First-principles data

When TiAg5S4 [P-1] is calculated with r²SCAN+rVV10, the mass per unit volume is 6.37 g/cm³, the decomposition energy ΔEd (compound minus competing phases) is 28 meV per atom, the E_coh per atom is 3.80 eV/atom and the N(EF) is 0.18 per eV per atom.

When PO2 [P21/m] is calculated with r²SCAN+rVV10, the mass per unit volume is 2.79 g/cm³, the decomposition energy ΔEd (compound minus competing phases) is 79 meV per atom and the E_coh per atom is 5.02 eV/atom. When PO2 (phase not stated) is measured, the density is 2.54 g/cm³ (single crystal, 296 K).

We ran DFT-r2SCAN on ZnAg2Tc [P4/nmm] (treated as non-magnetic) and found that its mass per unit volume is 10.03 g/cm³, its E_coh per atom is 3.40 eV/atom and its N(EF) is 0.358 per eV per atom.

When Al3Fe5MoHf [C2/m] is calculated with DFT-r2SCAN, the mass per unit volume is 7.84 g/cm³, the decomposition energy ΔEd (compound minus competing phases) is 116 meV per atom, the E_coh per atom is 4.77 eV/atom and the N(EF) is 0.63 per eV per atom.

When ScGa4N5 [Cmc21] is calculated with DFT-r2SCAN, the mass per unit volume is 5.49 g/cm³, the decomposition energy ΔEd (compound minus competing phases) is 85 meV per atom and the E_coh per atom is 4.81 eV/atom.

When W2SrO7 [P-1] (treated as non-magnetic) is calculated with DFT-r2SCAN, the mass per unit volume is 6.68 g/cm³ and the E_coh per atom is 6.40 eV/atom.

When silica [Ibam] is calculated with DFT-r2SCAN, the mass per unit volume is 2.57 g/cm³, the decomposition energy ΔEd (compound minus competing phases) is -386 meV per atom and the E_coh per atom is 6.47 eV/atom. In experiments on SiO2 (phase not stated), the density is 2.65 g/cm³ (crystalline) and the cohesive energy is 1861.3 kJ/mol (atomization enthalpy from thermochemical formation enthalpies).

We ran DFT-r2SCAN on Ga3NaSi2N6 [P31m] and found that its mass per unit volume is 4.70 g/cm³ and its E_coh per atom is 4.91 eV/atom.